Calculated properties

formula  space group  method  remark  result
CsCr₃TeO₈  C2/m  r2SCAN+U  -  mean atomic volume 17.3 Å³ per atom
BaPdTiS₃  Cmcm  r²SCAN  the magnetic order is undecided  magnetization M 0.02 Bohr magnetons per atom